First-principles data

Within r2SCAN meta-GGA, hexagonal TiCuIn (space group No. 194) is found to have a magnetization M of 0.00 μB per atom.